DFT-PBEsol run on LaLuSc2O6 [R32] finished: effective mass of electrons = 0.66 m0
DFT-PBE run on ordered Ba0.5Ca0.5SnO3 [P4/mmm] finished: effective mass of electrons = 0.17 m0
PBE+rVV10L run on Se5O [C2] finished: effective mass of electrons = 0.38 m0
DFT-PBEsol run on ordered Mg0.25Cd0.25Zn0.5Te [P3m1] finished: effective mass of electrons = 0.09 m0
DFT-PBE run on Ba2ZrSnO6 [P4/mmm], +2.4% (001) biaxial strain finished: effective mass of electrons = 0.30 m0
DFT-r2SCAN run on Bi2MnGeTe5 [P3m1] (remark: doubtful) finished: effective mass of electrons = 0.20 m0
DFT-r2SCAN run on ZrCl4 [P2/c], -4.5% strain applied along the [010] axis finished: effective mass of electrons = 3.06 m0
vdW-DF-cx run on LiSe2NbO7 [Cmcm] finished: effective mass of electrons = 0.88 m0
AM05 run on SrCaZr2O6 [Fm-3m] finished: effective mass of electrons = 0.48 m0
LAK run on BaZnPF [P4/nmm] finished: effective mass of electrons = 0.27 m0
DFT-PBE run on CsTlAs2F12 [P-1], -2.4% (001) biaxial strain finished: effective mass of electrons = 1.03 m0
DFT-PBEsol run on ordered Zr0.5Ti0.5O2 [P21/m], 3 GPa (remark: doubtful: the cell's symmetry or starting geometry may have kept it from a lower structure) finished: effective mass of electrons = 1.10 m0
AM05 run on Cs2SrV4O12 [P4/mmm], +3% uniaxial strain along [001], other dimensions held finished: effective mass of electrons = 2.38 m0
mBJ run on SnIn2ZrO6 [R32] (remark: doubtful) finished: effective mass of electrons = 1.30 m0
DFT-PBEsol run on ordered Cd0.75Zn0.25Te0.5Se0.5 [Pm] finished: effective mass of electrons = 0.06 m0
rev-vdW-DF2 run on ordered GeS0.5Se0.25Te0.25 [Pm], +1% (001) biaxial strain (remark: doubtful) finished: effective mass of electrons = 0.24 m0
DFT-PBEsol run on KBiSn2O6 [Amm2] finished: effective mass of electrons = 0.32 m0
DFT-PBEsol run on Ca2In2O5 [Pmm2] finished: effective mass of electrons = 0.27 m0
DFT-PBEsol run on MgCdSnGeO6 [R3] finished: effective mass of electrons = 0.23 m0
DFT-PBEsol run on Zn3Pb5O8 [Imm2] finished: effective mass of electrons = 0.51 m0
DFT-PBEsol run on Ba4HfSnO8 [C2/m] finished: effective mass of electrons = 0.50 m0
DFT-r2SCAN run on Ba2TiSnO6 [P4/mmm], +1% (110) biaxial strain finished: effective mass of electrons = 0.39 m0
DFT (LDA) run on ScGaO3 [R32], on the lattice of ScAlO3 finished: effective mass of electrons = 0.49 m0
DFT-PBEsol run on ordered Cd0.5Zn0.5S [P3m1] finished: effective mass of electrons = 0.13 m0